Calculated properties

Nd2As4O9 [P-1, #2] was studied in r2SCAN, where its mean phonon frequency (Nd) equals 137 cm-1, its mean phonon frequency (As) equals 234 cm-1 and its mean phonon frequency (O) equals 420 cm-1. ordered Mg0.25Zn0.75S [P-43m, #215] was studied in r2SCAN, where its largest Pockels coefficient equals 1.56 pm/V, its largest n3r equals 17.3 pm/V, its largest n3r over the permittivity along the field equals 2.17 pm/V and its refractive index equals 2.229. Within r²SCAN+U, SrMn(BO3)2 [R-3, #148] is found to have a highest phonon frequency of 1353 cm-1, a highest longitudinal phonon frequency at gamma of 1334 cm-1, a mean phonon frequency of 531 cm-1, a Debye temperature of the mean phonon frequency of 1018 K, a widest phonon gap of 222 cm-1 and a zero point energy of 98.7 meV/atom. Within r²SCAN+rVV10, Y2TeSe2 [Immm] is found to have a rms displacement at 298 K (Y, a) of 0.088 Å, a rms displacement at 298 K (Y, b) of 0.091 Å, a rms displacement at 298 K (Y, c) of 0.107 Å, a rms displacement at 298 K (Te, a) of 0.085 Å, a rms displacement at 298 K (Te, b) of 0.256 Å and a rms displacement at 298 K (Te, c) of 0.094 Å. CrNb2O6 [P4_2/mnm, #136] was studied in r²SCAN+U (remark: without LO-TO splitting), where its highest zone-center phonon equals 748 cm-1. Within r2SCAN, CaInF3 [R3m, #160] (T = 300 K) is found to have a lattice thermal conductivity within one 100 nm grain (a) of 1.5 W/(m K), a lattice thermal conductivity within one 100 nm grain (b) of 1.5 W/(m K) and a lattice thermal conductivity within one 100 nm grain (c) of 1.4 W/(m K). Conduction-band electrons in Ag5(PO4)Se [P4/nmm, #129] was studied in HSE06 with spin–orbit coupling, where its highest power factor over relaxation time (300 K) equals 2.2 ×10¹⁰ W/(m K² s), its highest power factor over relaxation time (600 K) equals 6.1 ×10¹⁰ W/(m K² s) and its highest power factor over relaxation time (900 K) equals 11 ×10¹⁰ W/(m K² s). Ga2GeO4 [Ama2, #40] (T = 300 K) was studied in r2SCAN, where its median free path (heat carriers) equals 45 nm, its median speed (heat carriers) equals 2.5 km/s and its median lifetime (heat carriers) equals 16 ps. P-type carriers in Zr2ON2 [P1, #1] was studied in r²SCAN with spin–orbit coupling, where its Seebeck coefficient at 900 K (doping 1e+18 per cm³) equals 722 μV/K, its Seebeck coefficient at 900 K (doping 1e+19 per cm³) equals 524 μV/K, its Seebeck coefficient at 900 K (doping 1e+20 per cm³) equals 326 μV/K and its Seebeck coefficient at 900 K (doping 1e+21 per cm³) equals 131 μV/K. Within r2SCAN, AgBi2SbO6 [R3, #146] (remark: signs depend on the cell's orientation) is found to have a second-harmonic coefficient (d22) of -5.39 pm/V, a second-harmonic coefficient (d31) of -5.15 pm/V, a second-harmonic coefficient (d33) of -1.82 pm/V and a second-harmonic coefficient (d11) of 0.75 pm/V. Within r2SCAN, BaAg2O2 [I4_1/amd, #141] is found to have an electronic permittivity of 5.39, an ionic permittivity of 11.3, a refractive index of 2.32, a birefringence of 0.005, a reflectance below the gap of 0.158 and an electronic polarisability of 13.2 Å³ per formula unit. Within HSE06, holes in rhombohedral NdOF [R-3m] is found to have a Seebeck coefficient at 300 K (doping 1e+18 per cm³) of 709 μV/K, a Seebeck coefficient at 300 K (doping 1e+19 per cm³) of 511 μV/K, a Seebeck coefficient at 300 K (doping 1e+20 per cm³) of 312 μV/K and a Seebeck coefficient at 300 K (doping 1e+21 per cm³) of 119 μV/K. Within r2SCAN, BaInIO6 [P312, #149] (T = 300 K) is found to have a median free path (heat carriers) of 26 nm, a median speed (heat carriers) of 2.2 km/s and a median lifetime (heat carriers) of 12 ps. GaCr(BO3)2 [R-3, #148] (T = 300 K) was studied in r²SCAN+U, where its frequency below which heat is carried in 100 nm grains (50%) equals 147 cm-1 and its frequency below which heat is carried in 100 nm grains (90%) equals 329 cm-1. LaRh(BO3)2 [R-3, #148] was studied in r2SCAN, where its rms displacement along one axis at 0 K (La) equals 0.036 Å, its rms displacement along one axis at 0 K (Rh) equals 0.031 Å, its rms displacement along one axis at 0 K (B) equals 0.052 Å and its rms displacement along one axis at 0 K (O) equals 0.058 Å. ordered Hg0.5Cd0.5Te [I-42d, #122] was studied in r²SCAN+rVV10 (remark: without LO-TO splitting), where its highest zone-center phonon equals 153 cm-1.